First-principles data

compound; system; functional; remark; F 1s XPS chemical shift referenced to the F atom bonded to C in the free CF₄ molecule [eV]; F 1s CLS in the initial-state approximation, relative to F bonded to C in isolated CF₄ molecules [eV]; electronic relaxation part of the fluorine 1s XPS shift, referenced to F attached to C in CF₄ vapour [eV]
surface-fluorinated monoclinic HfO₂(001) bearing 7.6 bridging fluorine atoms per square nanometer; F atom (bonded to C, and to Hf of the surface) of intact adsorbed CF4, 0.95 nm⁻² coverage; r2SCAN ΔSCF on r2SCAN+rVV10 geometries; "not checked against measurements; one of several forms of this termination; the surface is metastable, as it has a lower form"; -0.52; 1.12; -1.64